Calculated properties

rev-vdW-DF2 gives Ni(cyclo[CCHCHCHCH])(NO) adsorbed on Al/Ni-terminated NiAl(110) a shortest Ni-Ni bond length at the adsorbate/surface interface of 2.44 Å, a shortest Ni–Al bond length between adsorbate and surface of 2.50 Å, a shortest C–Al bond length between adsorbate and surface of 2.05 Å, a shortest N–Ni bond length between adsorbate and surface of 1.88 Å, a shortest N–Al bond length between adsorbate and surface of 1.90 Å and a shortest O–Al bond length between adsorbate and surface of 1.85 Å.
rev-vdW-DF2 gives the Ni(CO)2 adsorbate on Ni(111) a shortest Ni-Ni bond length at the adsorbate/surface interface of 2.33 Å, a shortest C–Ni bond length between adsorbate and surface of 1.91 Å, a maximum Ni-C bond length within the adsorbate of 1.98 Å, a maximum Ni-O bond length within the adsorbate of 2.07 Å and an internal C-O bond length of the adsorbate of 1.24 Å.